First-principles data

With PBEsol ΔSCF on r2SCAN geometries, we obtain for an Ir_{Ga} center in IGZO (InGaZnO4) (#10) (Ga and Zn ordered in rows, charge +2, atom: Zn with 5 O at 1.94 to 2.29 Å, 3.4 Å from the defect) (remark: such values missed their lab check, which had only other elements) a core-level Zn 2p binding-energy shift (relative to the perfect crystal) of 0.86 eV.